compound; symmetry; system; theory; remark; substitution energy E_sub [eV]
Hf2ZrTiN4; P4/mmm; Pb substituting for Zr, 1 in 4; PET-MAD-S 1.6 (machine-learned potential); -; 7.44
half-Heusler PtTiGe; -; Ta_{Ti} center, 1 in 8; GGA-PBEsol; -; 1.74
WGeSi; P4mm; Ga_{Si} center (next to 1 Ge, 4 Si and 5 W), 1 in 16; PET-OMat-S (machine-learned potential); -; 0.63
C-type yttrium(III) oxide; -; Ta_{Y} center (site 1 of 2), 1 in 16; SOGGA; doubtful; 4.94